Calculated properties

According to Boltzmann equation in r2SCAN, perovskite LaScO3 has a share of the lattice thermal conductivity that is tunnelling between modes at 300 K by the Boltzmann equation in r2SCAN of 8.49 %, a ratio of the best direction's lattice thermal conductivity to the worst's at 300 K by the Boltzmann equation in r2SCAN of 1.17, a lattice thermal conductivity in its worst direction at 300 K by the Boltzmann equation in r2SCAN of 4.74 W/(m K), a mean width of the phonons, as a share of their frequency, in r2SCAN at 300 K of 2.6 % and a mean lattice thermal conductivity at 300 K by the Boltzmann equation in r2SCAN of 5.16 W/(m K).

According to Boltzmann transport in two models of scattering (r2SCAN's bands fitted to HSE06's, with spin-orbit coupling), SrBi2Te4 (R-3m, #166) (temperature: 600, bands: hse06, doping: 19) has a two-signed Seebeck coefficient at 600 K of 0.0 μV/K.

At the r2SCAN+rVV10 level, AgCuAl2S4 (I-4, #82) shows a volume of 19.5 Å³ per atom.

According to HSE06, ordered Cd0.2Zn0.8O (I-4m2, #119) has a net moment of 0.00 μB per atom.

According to HSE06+D3, AlSiSe3 (R-3, #148) (temperature: 300, grain: 20) has a lattice thermal conductivity in its best direction at 300 K by the Boltzmann equation in HSE06 of 14.20 W/(m K), a mean lattice thermal conductivity with one isotope of each element at 300 K by the Boltzmann equation in HSE06 of 10.66 W/(m K), a share of the heat-carrying phonons' scattering that is by four-phonon collisions at 300 K by the Boltzmann equation in HSE06 of 4.0 %, a free path beyond which half of the heat is carried at 300 K by the Boltzmann equation in HSE06 of 65.4 nm, a lattice thermal conductivity along a at 300 K by the Boltzmann equation in HSE06 of 14.20 W/(m K) and a lattice thermal conductivity along b at 300 K by the Boltzmann equation in HSE06 of 14.20 W/(m K).

At the r2SCAN+rVV10 level, a (1 1 0)-oriented CuAu-ordered In0.5Al0.5As surface shows a surface energy of 1.06 J/m².

According to phonons alone in r2SCAN, at 300 K, HoRu2SiC (Cmcm, #63) has a mean free path of electrons at 300 K in r2SCAN, with any correction for spin-orbit coupling of 4.9 nm and a phonon-limited resistivity at 300 K of 37.80 μΩ cm.

At the r2SCAN's bands fitted to HSE06's (with spin-orbit coupling) level, Li2SnSe3 (Cc, #9) shows a band gap of the bands used, in HSE06 with spin-orbit coupling of 2.09 eV.

At the r²SCAN level, Sr2Ca2Sb2O (I4/mmm, #139) shows a volume of 27.8 Å³ per atom.

According to r2SCAN+rVV10, TiOF (P4/mmm, #123) has a shear modulus of 105 GPa and a Young's modulus of 270 GPa.

According to HSE06, CdBeTe2 (I-42d) (temperature: 300) has a lattice thermal conductivity along c at 300 K by the Boltzmann equation in HSE06 of 6.47 W/(m K) and a rise in the lattice thermal conductivity in HSE06 at 300 K with one isotope of each element of 2.66 %.

At the Boltzmann equation in r2SCAN+U level, Co2FeO4 (Imma, #74) (remark: without scattering by spins) shows a ratio of the best direction's lattice thermal conductivity to the worst's at 300 K by the Boltzmann equation in r2SCAN+U of 1.05, a lattice thermal conductivity in its worst direction at 300 K by the Boltzmann equation in r2SCAN+U of 31.10 W/(m K) and a mean lattice thermal conductivity at 300 K by the Boltzmann equation in r2SCAN+U of 31.71 W/(m K).